DFT results

r2SCAN gives NaHgF3 (space group P42/mmc) a net moment of 0.00 μB/atom. r2SCAN predicts that RbGeSiH (space group P3m1) has a net moment of 0.00 μB/atom. r2SCAN gives La12PdGa3 (space group Im-3m) a net moment of 0.00 μB/atom. r2SCAN gives kagome FeSn (space group P6/mmm) a net moment of 1.20 μB/atom. optB86b-vdW predicts that WI2F6 (space group Fmm2) has a net moment of 0.00 μB/atom. r2SCAN gives ScMgCuAsP (space group P3m1) a net moment of 0.00 μB/atom. PBEsol predicts that antifluorite Na2S has a net moment of 0.00 μB/atom. r2SCAN predicts that LuNi2In7 (space group I4/mmm) has a net moment of 0.00 μB/atom. rev-vdW-DF2 predicts that MgIn2Te4 (space group I-42m) has a net moment of 0.00 μB/atom. r2SCAN predicts that NaBr3 (space group R-3m) has a net moment of 0.00 μB/atom. r2SCAN+rVV10 gives KInBr2 (space group P4/mmm) a net moment of 0.00 μB/atom. Experimentally, MnPt3 (Pm-3m) has a saturation moment per atom of 1.03 μB (Cu3Au type, 77 K). r2SCAN predicts that L12 MnPt3 (space group Pm-3m) has a net moment of 1.14 μB/atom. r2SCAN predicts that Sr3PbO4 (space group R3m) has a net moment of 0.00 μB/atom. r2SCAN predicts that Sr2MnSi2O7 (space group P-421m) has a net moment of 0.00 μB/atom. PBEsol gives Ba3Ir4Pb4 (space group I-43m) a net moment of 0.00 μB/atom. r2SCAN gives Ca5Pt3 (space group I4/mcm) a net moment of 0.00 μB/atom. r2SCAN predicts that Zn4TeCl6 (space group F-43m) has a net moment of 0.00 μB/atom. r2SCAN+rVV10 gives Ra2Hg2Pb (space group Immm) a net moment of 0.00 μB/atom. r2SCAN predicts that Rb3Nb2V3O14 (space group P31m) has a net moment of 0.00 μB/atom. r2SCAN predicts that ThNbGe (space group P4/nmm) has a net moment of 0.00 μB/atom. r2SCAN gives CeGaSbO6 (space group P312) a net moment of 0.00 μB/atom. r2SCAN+rVV10 gives InS (space group P4122) a net moment of 0.00 μB/atom. r2SCAN predicts that BaMg2Ag2 (space group I4/mmm) has a net moment of 0.00 μB/atom. r2SCAN+rVV10 predicts that Na2CoScO4 (space group P2/m) has a net moment of 0.00 μB/atom.